Calculated properties

transition-state theory on r2SCAN+rVV10 run on carbon-doped oxide (SiCOH) with one CH3 per Si (amorphous Si22C22O33H66 model), reaction Si-CH3 + H2S → Si-SH + CH4 of one molecule with one Si-CH3 bond, at one 1.85 Å bond picked for a low transition state, with the attacked Si bonded to 2 O and 2 C, and the leaving C to 3 H and 1 Si at angles of 111°, 111° and 113° to the bond (remark: not checked against measurements; the glass is a bond-switching model; no tunnelling or back reaction) finished: log10 of the attempt frequency in s⁻¹ at 900 °C, including the zero-point energy factor = 12.0
transition-state theory on r2SCAN+rVV10 run on amorphous GeSe network, reaction Ge-Ge + H2 → Ge-H + H-Ge of one molecule with one Ge-Ge bond, at one 2.5 Å bond picked for a low product, with the attacked Ge bonded to 3 Se and 1 Ge, and the leaving Ge to 4 Ge at angles of 82°, 107° and 112° to the bond (remark: not checked against measurements; a learned potential made the glass; no tunnelling or back reaction) finished: log10 of the attempt frequency in s⁻¹ at 25 °C, including the zero-point energy factor = 13.2, log10 rate coefficient (s⁻¹, molecule already at the bond, 400 °C) = 1.5, log₁₀ k_eff (effective rate per bond in s⁻¹, equilibrium with 1 bar gas, 400 °C) = -7.2, log10 of the attempt frequency in s⁻¹ at 400 °C, including the zero-point energy factor = 12.7, log10 rate coefficient (s⁻¹, molecule already at the bond, 900 °C) = 6.0, log₁₀ k_eff (effective rate per bond in s⁻¹, equilibrium with 1 bar gas, 900 °C) = -1.0
transition-state theory on r2SCAN+rVV10 run on SiOₓ (amorphous, x = 1.75, cell formula Si40O70), reaction Si-Si + HBr → Si-Br + H-Si of one molecule with one Si-Si bond, at one 2.32 Å bond picked for a low transition state, with the attacked Si bonded to 3 O and 1 Si, and the leaving Si to 3 O and 1 Si at angles of 104°, 114° and 115° to the bond (remark: not checked against measurements; the glass is a bond-switching model; other bonds change too; no tunnelling or back reaction) finished: log10 of the attempt frequency in s⁻¹ at 900 °C, including the zero-point energy factor = 12.0
transition-state theory on r2SCAN+rVV10 run on amorphous ZrSiO4 network, reaction Zr-O + NH3 → Zr-NH2 + H-O of one molecule with one Zr-O bond, at one 2.19 Å bond picked as typical, with the attacked Zr bonded to 7 O, and the leaving O to 1 Si and 2 Zr at angles of 102° and 105° to the bond (remark: not checked against measurements; a learned potential made the glass; other bonds change too; includes the molecule's move from another atom, where it may react more easily; leaves out any barrier to the bond's final parting; no tunnelling or back reaction) finished: log10 of the attempt frequency in s⁻¹ at 25 °C, including the zero-point energy factor = 15.3, log10 of the attempt frequency in s⁻¹ at 400 °C, including the zero-point energy factor = 14.0, log10 of the attempt frequency in s⁻¹ at 900 °C, including the zero-point energy factor = 13.7
transition-state theory on r2SCAN+rVV10 run on Si28B6P4O75 model of BPSG with three B and two P for every 14 Si, reaction B-O + H2S → B-SH + H-O of one molecule with one B-O bond, at one 1.35 Å bond picked as typical, with the attacked B bonded to 3 O, and the leaving O to 1 B and 1 Si at an angle of 142° to the bond (remark: not checked against measurements; the glass is a bond-switching model; no tunnelling or back reaction) finished: log10 of the attempt frequency in s⁻¹ at 900 °C, including the zero-point energy factor = 12.3
transition-state theory on r2SCAN+rVV10 run on amorphous Zn2SiO4, reaction Si-O + CH3OH → Si-OCH3 + H-O of one molecule with one Si-O bond, at one 1.65 Å bond picked as typical, with the attacked Si bonded to 4 O, and the leaving O to 1 Si and 2 Zn at angles of 90° and 161° to the bond (remark: not checked against measurements; a learned potential made the glass; other bonds change too; includes the molecule's move from another atom, where it may react more easily; the attacked bond doesn't fully break; no tunnelling or back reaction) finished: log10 of the attempt frequency in s⁻¹ at 25 °C, including the zero-point energy factor = 15.0, log10 of the attempt frequency in s⁻¹ at 400 °C, including the zero-point energy factor = 14.0, log10 of the attempt frequency in s⁻¹ at 900 °C, including the zero-point energy factor = 13.7
transition-state theory on r2SCAN+rVV10 run on amorphous Si4O5N2, reaction Si-N + HBr → Si-Br + H-N of one molecule with one Si-N bond, at one 1.75 Å bond picked for a low product, with the attacked Si bonded to 2 O and 2 N, and the leaving N to 3 Si at angles of 88° and 137° to the bond (remark: not checked against measurements; a learned potential made the glass; no tunnelling or back reaction) finished: log10 of the attempt frequency in s⁻¹ at 25 °C, including the zero-point energy factor = 13.5, log10 rate coefficient (s⁻¹, molecule already at the bond, 400 °C) = 6.7, log₁₀ k_eff (effective rate per bond in s⁻¹, equilibrium with 1 bar gas, 400 °C) = 1.1, log10 of the attempt frequency in s⁻¹ at 400 °C, including the zero-point energy factor = 13.1, log10 rate coefficient (s⁻¹, molecule already at the bond, 900 °C) = 9.3, log₁₀ k_eff (effective rate per bond in s⁻¹, equilibrium with 1 bar gas, 900 °C) = 3.1
transition-state theory on r2SCAN+rVV10 run on organosilicate glass (SiCOH) with CH3/Si = 1/3 (Si30C10O55H30 model), reaction Si-CH3 + H2S → Si-SH + CH4 of one molecule with one Si-CH3 bond, at one 1.83 Å bond picked as typical, with the attacked Si bonded to 3 O and 1 C, and the leaving C to 3 H and 1 Si at angles of 110°, 111° and 112° to the bond (remark: not checked against measurements; the glass is a bond-switching model; no tunnelling or back reaction) finished: log10 of the attempt frequency in s⁻¹ at 900 °C, including the zero-point energy factor = 11.0
transition-state theory on r2SCAN+rVV10 run on amorphous Si2N2O network, reaction Si-N + CH3OH → Si-OCH3 + H-N of one molecule with one Si-N bond, at one 1.72 Å bond picked as typical, with the attacked Si bonded to 4 N, and the leaving N to 3 Si at angles of 118° and 128° to the bond (remark: not checked against measurements; a learned potential made the glass; other bonds change too; the attacked bond doesn't fully break; no tunnelling or back reaction) finished: log10 of the attempt frequency in s⁻¹ at 900 °C, including the zero-point energy factor = 13.6
transition-state theory on r2SCAN+rVV10 run on hydrogenated amorphous silicon carbide (SiC:H) with 42% H (modelled as Si40C44H60), reaction Si-CH3 + CH3OH → Si-OCH3 + CH4 of one molecule with one Si-CH3 bond, at one 1.89 Å bond picked as typical, with the attacked Si bonded to 4 C, and the leaving C to 3 H and 1 Si at angles of 111°, 111° and 112° to the bond (remark: not checked against measurements; the glass is a bond-switching model; no tunnelling or back reaction) finished: log10 of the attempt frequency in s⁻¹ at 25 °C, including the zero-point energy factor = 15.2, log10 rate coefficient (s⁻¹, molecule already at the bond, 400 °C) = -2.2, log₁₀ k_eff (effective rate per bond in s⁻¹, equilibrium with 1 bar gas, 400 °C) = -16.0, log10 of the attempt frequency in s⁻¹ at 400 °C, including the zero-point energy factor = 14.1, log10 rate coefficient (s⁻¹, molecule already at the bond, 900 °C) = 4.4, log₁₀ k_eff (effective rate per bond in s⁻¹, equilibrium with 1 bar gas, 900 °C) = -7.4
transition-state theory on r2SCAN+rVV10 run on amorphous Ta2O5 network, reaction Ta-O + CH3OH → Ta-OCH3 + H-O of one molecule with one Ta-O bond, at one 1.84 Å bond picked as typical, with the attacked Ta bonded to 6 O, and the leaving O to 2 Ta at an angle of 145° to the bond (remark: not checked against measurements; a learned potential made the glass; other bonds change too; includes the molecule's move from another atom, where it may react more easily; rough, as the saddle's unstable mode wasn't resolved; the attacked bond doesn't fully break; a higher saddle may lie on the way; the search may have missed a lower form; no tunnelling or back reaction) finished: log10 of the attempt frequency in s⁻¹ at 25 °C, including the zero-point energy factor = 12.5, log10 of the attempt frequency in s⁻¹ at 400 °C, including the zero-point energy factor = 12.5, log10 of the attempt frequency in s⁻¹ at 900 °C, including the zero-point energy factor = 12.5
transition-state theory on r2SCAN+rVV10 run on non-crystalline sp² BN, reaction B-N + HBr → B-Br + H-N of one molecule with one B-N bond, at one 1.48 Å bond picked as typical, with the attacked B bonded to 3 N, and the leaving N to 3 B at angles of 105° and 108° to the bond (remark: not checked against measurements; the glass is a bond-switching model; the highest of 3 saddles; rough, as the saddle's unstable mode wasn't resolved; no tunnelling or back reaction) finished: log10 of the attempt frequency in s⁻¹ at 25 °C, including the zero-point energy factor = 11.0, log10 rate coefficient (s⁻¹, molecule already at the bond, 400 °C) = -5.6, log₁₀ k_eff (effective rate per bond in s⁻¹, equilibrium with 1 bar gas, 400 °C) = -13.5, log10 of the attempt frequency in s⁻¹ at 400 °C, including the zero-point energy factor = 11.7, log10 rate coefficient (s⁻¹, molecule already at the bond, 900 °C) = 2.0, log₁₀ k_eff (effective rate per bond in s⁻¹, equilibrium with 1 bar gas, 900 °C) = -5.6
transition-state theory on r2SCAN+rVV10 run on amorphous As2Se3 network, reaction As-As + HCl → As-Cl + H-As of one molecule with one As-As bond, at one 2.55 Å bond picked for a low transition state, with the attacked As bonded to 2 Se and 1 As, and the leaving As to 1 Se and 2 As at angles of 85° and 101° to the bond (remark: not checked against measurements; a learned potential made the glass; the highest of 2 saddles; a higher saddle may lie on the way; no tunnelling or back reaction) finished: log10 of the attempt frequency in s⁻¹ at 900 °C, including the zero-point energy factor = 12.3
transition-state theory on r2SCAN+rVV10 run on amorphous Hf2Si2O5N2 network, reaction Si-O + NH3 → Si-NH2 + H-O of one molecule with one Si-O bond, at one 1.61 Å bond picked for a low product, with the attacked Si bonded to 3 O and 1 N, and the leaving O to 1 Si and 1 Hf at an angle of 97° to the bond (remark: not checked against measurements; a learned potential made the glass; other bonds change too; the highest of 2 saddles; includes the molecule's move from another atom, where it may react more easily; no tunnelling or back reaction) finished: log10 of the attempt frequency in s⁻¹ at 25 °C, including the zero-point energy factor = 15.8, log10 of the attempt frequency in s⁻¹ at 400 °C, including the zero-point energy factor = 14.6, log10 of the attempt frequency in s⁻¹ at 900 °C, including the zero-point energy factor = 14.3
transition-state theory on r2SCAN+rVV10 run on hydrogen-free silicon oxycarbide glass with 9 atomic percent carbon (simulated as Si42C10O64), reaction Si-C + CH3OH → Si-OCH3 + H-C of one molecule with one Si-C bond, at one 1.94 Å bond picked for a low transition state, with the attacked Si bonded to 3 O and 1 C, and the leaving C to 4 Si at angles of 106°, 110° and 114° to the bond (remark: not checked against measurements; the glass is a bond-switching model; no tunnelling or back reaction) finished: log10 of the attempt frequency in s⁻¹ at 25 °C, including the zero-point energy factor = 11.6, log10 rate coefficient (s⁻¹, molecule already at the bond, 400 °C) = 4.1, log₁₀ k_eff (effective rate per bond in s⁻¹, equilibrium with 1 bar gas, 400 °C) = 0.9, log10 of the attempt frequency in s⁻¹ at 400 °C, including the zero-point energy factor = 11.5, log10 rate coefficient (s⁻¹, molecule already at the bond, 900 °C) = 7.2, log₁₀ k_eff (effective rate per bond in s⁻¹, equilibrium with 1 bar gas, 900 °C) = 2.1
transition-state theory on r2SCAN+rVV10 run on amorphous La2O3 network, reaction La-O + NH3 → La-NH2 + H-O of one molecule with one La-O bond, at one 2.34 Å bond picked as typical, with the attacked La bonded to 7 O, and the leaving O to 4 La at angles of 96°, 102° and 102° to the bond (remark: not checked against measurements; a learned potential made the glass; other bonds change too; includes the molecule's move from another atom, where it may react more easily; the attacked bond doesn't fully break; a higher saddle may lie on the way; no tunnelling or back reaction) finished: log10 of the attempt frequency in s⁻¹ at 25 °C, including the zero-point energy factor = 14.6, log10 of the attempt frequency in s⁻¹ at 400 °C, including the zero-point energy factor = 13.7, log10 of the attempt frequency in s⁻¹ at 900 °C, including the zero-point energy factor = 13.5
transition-state theory on r2SCAN+rVV10 run on amorphous SiOCN with 11 at.% H (Si40O40N18C10H14 model), reaction Si-N + H2S → Si-SH + H-N of one molecule with one Si-N bond, at one 1.75 Å bond picked for a low product, with the attacked Si bonded to 2 O and 2 N, and the leaving N to 3 Si at angles of 125° and 126° to the bond (remark: not checked against measurements; the glass is a bond-switching model; no tunnelling or back reaction) finished: log10 of the attempt frequency in s⁻¹ at 900 °C, including the zero-point energy factor = 10.8
transition-state theory on r2SCAN+rVV10 run on SiOₓ (amorphous, x = 1.5, cell formula Si44O66), reaction Si-O + H2 → Si-H + H-O of one molecule with one Si-O bond, at one 1.66 Å bond picked for a low transition state, with the attacked Si bonded to 3 O and 1 Si, and the leaving O to 2 Si at an angle of 121° to the bond (remark: not checked against measurements; the glass is a bond-switching model; no tunnelling or back reaction) finished: log10 of the attempt frequency in s⁻¹ at 900 °C, including the zero-point energy factor = 11.1
transition-state theory on r2SCAN+rVV10 run on amorphous organosilicate dielectric (SiCOH) with a CH2 bridge fraction of 0.25 (model composition Si32C16O48H32), reaction Si-C + CH3OH → Si-OCH3 + H-C of one molecule with one Si-C bond, at one 1.84 Å bond picked for a low product, with the attacked Si bonded to 3 O and 1 C, and the leaving C to 2 H and 2 Si at angles of 106°, 111° and 117° to the bond (remark: not checked against measurements; the glass is a bond-switching model; no tunnelling or back reaction) finished: log10 of the attempt frequency in s⁻¹ at 25 °C, including the zero-point energy factor = 13.1, log10 rate coefficient (s⁻¹, molecule already at the bond, 400 °C) = -5.1, log₁₀ k_eff (effective rate per bond in s⁻¹, equilibrium with 1 bar gas, 400 °C) = -7.9, log10 of the attempt frequency in s⁻¹ at 400 °C, including the zero-point energy factor = 12.0, log10 rate coefficient (s⁻¹, molecule already at the bond, 900 °C) = 1.9, log₁₀ k_eff (effective rate per bond in s⁻¹, equilibrium with 1 bar gas, 900 °C) = -2.6
transition-state theory on r2SCAN+rVV10 run on amorphous TeO2, reaction Te-O + NH3 → Te-NH2 + H-O of one molecule with one Te-O bond, at one 1.84 Å bond picked for a low transition state, with the attacked Te bonded to 4 O, and the leaving O to 1 Te (remark: not checked against measurements; a learned potential made the glass; the attacked bond doesn't fully break; no tunnelling or back reaction) finished: log10 of the attempt frequency in s⁻¹ at 25 °C, including the zero-point energy factor = 14.9, log10 rate coefficient (s⁻¹, molecule already at the bond, 400 °C) = 7.7, log₁₀ k_eff (effective rate per bond in s⁻¹, equilibrium with 1 bar gas, 400 °C) = -2.6, log10 of the attempt frequency in s⁻¹ at 400 °C, including the zero-point energy factor = 13.8, log10 rate coefficient (s⁻¹, molecule already at the bond, 900 °C) = 10.0, log₁₀ k_eff (effective rate per bond in s⁻¹, equilibrium with 1 bar gas, 900 °C) = 0.6
transition-state theory on r2SCAN+rVV10 run on amorphous CaMgSi2O6 network, reaction Ca-O + HF → Ca-F + H-O of one molecule with one Ca-O bond, at one 2.36 Å bond picked as typical, with the attacked Ca bonded to 6 O, and the leaving O to 1 Si, 1 Mg and 1 Ca at angles of 104° and 129° to the bond (remark: not checked against measurements; a learned potential made the glass; other bonds change too; rough, as the saddle's unstable mode wasn't resolved; the attacked bond doesn't fully break; no tunnelling or back reaction) finished: log10 of the attempt frequency in s⁻¹ at 25 °C, including the zero-point energy factor = 11.8, log10 of the attempt frequency in s⁻¹ at 400 °C, including the zero-point energy factor = 12.3, log10 of the attempt frequency in s⁻¹ at 900 °C, including the zero-point energy factor = 12.5